First-principles data

formula; case; method; remark; band position (harmonic approximation) [cm^-1]; harmonic wavenumber ν̃ of the deuterated analogue (D instead of H) [cm^-1]
α-cristobalite SiO2(101) with 4.9 single silanols per nm²; band of the Si-O stretch of OH bonded to Hf and Si (one mode per cell) at the reacting site after the step O-HfCl3* + tBuOH → O-HfCl2(OtBu)* + HCl (earlier: HfCl4 binds at O-H and loses Cl as HCl), 1.6 nm² cell; r2SCAN+rVV10; "such values missed their lab check in r2SCAN+rVV10; the product may have lower forms"; 836; 851